We ran r2SCAN on orthorhombic BaNb2O3 (Cmcm) and found that its density is 6.80 g/cm³, its cohesive energy is 6.40 eV/atom and its states at Fermi level is 0.295 per eV per atom.

We ran r2SCAN on rhombohedral TiNb2B6 (R-3m) and found that its density is 5.85 g/cm³, its energy above competing phases is 58 meV/atom, its cohesive energy is 6.91 eV/atom and its states at Fermi level is 0.12 per eV per atom.

We ran r2SCAN on monoclinic Sc8Se3S4 (C2/m) and found that its bulk modulus is 88 GPa.

When the (106) surface of Mg5Rh2Pt4Sn (P4/mmm) is calculated with r2SCAN (remark: on (106), with the saddle 0.69 eV below the gas), the barrier to splitting gaseous H2S in r2SCAN is 0.00 eV.

When the (0001) facet of rhombohedral KYO2 (R-3m) is calculated with r2SCAN+rVV10, the semilocal ionisation energy is 1.64 eV and the semilocal electron affinity is -2.87 eV.

We ran r2SCAN on the (10-11) facet of rhombohedral LuMo(PO4)3 (R3c) (remark: may be polar) and found that its surface energy is 0.85 J/m².

When the (2 3 0) facet of orthorhombic CuAl2PN4 (Pmn21) is calculated with r2SCAN, the surface energy is 1.99 J/m².

We ran r2SCAN on cubic ScPt2Zn (Fm-3m) and found that its net magnetic moment is 0.00 μB per atom.

We ran r2SCAN+rVV10 on Y3MgN (Pm-3m) and found that its volume is 23.1 Å³ per atom.

When triclinic Na2Ca6Mn8Si15H3O42(BO3) (P1) (gap: HSE06, wavelength: 589, thickness: 500) is calculated with an independent-particle absorption spectrum (r2SCAN+U, shifted to HSE06's gap), the calculated height of the onset of absorption above the band gap is 0.88 eV, the refractive index at 589 nm is 1.72 and the birefringence at 589 nm is 0.034.

When HfNi4Si2 (P42/mnm) is calculated with r2SCAN, the calculated band gap is 0.00 eV.

When the (11-20) facet of hexagonal Ca2La3Ge3 (P63/mcm) is calculated with r2SCAN, the surface energy is 0.90 J/m².

We ran r2SCAN on La2Ni2Se (R-3m) and found that its density is 6.78 g/cm³, its energy above competing phases is 12 meV/atom, its cohesive energy is 4.99 eV/atom and its states at Fermi level is 0.84 per eV per atom.

When trigonal Ag10Hg3In3 (P-3m1) is calculated with r2SCAN, the shear modulus is 15 GPa and the Young's modulus is 43 GPa.

We ran r2SCAN on monoclinic Sr2Hf2Ta4N9 (C2/m) and found that its density is 10.31 g/cm³, its energy above competing phases is 97 meV/atom, its cohesive energy is 6.78 eV/atom and its states at Fermi level is 0.24 per eV per atom.

We ran r2SCAN on monoclinic CaLu2ZrS6 (C2/m) and found that its electronic permittivity by r2SCAN is 5.69.